Simulation summary

| crystal | space group | case | method | remark | average nearest-neighbor outward relaxation at the defect site [Å] | largest displacement of a host atom [Å] |
|---|---|---|---|---|---|---|
| InTe | I4/mcm | neutral In vacancy (4-fold site), 32-atom cell | DFT (PBEsol) | - | 0.128 | 0.475 |
| monoclinic NbS4Se4W3 | Pm | neutral S-on-W antisite (site 1 of 3), 24-atom supercell | PBE+D3(BJ) | - | 0.045 | 0.160 |
| GeS2 | P42/nmc | neutral Ge vacancy, 24-atom cell | PBE+D3(BJ) | - | -0.306 | 1.712 |
| β-SnTe | - | neutral Te monovacancy, 32-atom supercell | DFT (PBEsol) | - | -0.169 | 0.549 |
| monoclinic ordered Sn0.5Ge0.5 | P21/m | neutral Ge monovacancy (next to 1 Ge and 3 Sn), 24-atom supercell | DFT (PBE) | - | -0.366 | 0.431 |
| monoclinic ordered Si0.5Ge0.25Sn0.25 | Cm | neutral Ge monovacancy (next to 2 Ge and 2 Si), 36-atom supercell | DFT (PBE) | - | -0.354 | 0.624 |
| hexagonal PW | P-6m2 | neutral P monovacancy, 36-atom supercell | DFT (PBE) | - | -0.010 | 0.060 |
| orthorhombic BaO3Ti | Amm2 | neutral O monovacancy (site 1 of 2), -2.4% biaxial strain in the (001) plane, 30-atom supercell | DFT (PBEsol) | - | 0.162 | 0.268 |
| rhombohedral MnSe2Zn | R3m | neutral Se monovacancy (next to 3 Mn and 1 Zn), 28-atom supercell | DFT (PBEsol) | not the ground state | -0.497 | 0.803 |
| hexagonal ordered W0.6Mo0.4N | P-6m2 | neutral W monovacancy (site 2 of 2), 40-atom supercell | DFT (PBEsol) | - | 0.027 | 0.150 |
| SnSiO4 | C2221 | neutral Si vacancy, 24-atom cell | DFT (PBE) | - | -0.270 | 0.770 |
| orthorhombic N2OTi2 | Cmc21 | neutral N monovacancy, 30-atom supercell | DFT (PBE) | - | -0.019 | 0.154 |
| TiMoS4 | P-6m2 | neutral Mo-on-S antisite (next to 3 Mo), 24-atom cell | rev-vdW-DF2 | - | -0.160 | 0.277 |
| Na2SeO | P4/mmm | neutral Se vacancy, 32-atom cell | DFT (PBE) | - | 0.135 | 0.176 |
| trigonal AlN3ScY | P3m1 | neutral Y monovacancy, 24-atom supercell | DFT (PBEsol) | - | 0.108 | 0.127 |
| monoclinic Pt3SSe7Ti | Pm | neutral Se monovacancy (site 6 of 7), 24-atom supercell | PBE+D3(BJ) | - | 0.006 | 0.078 |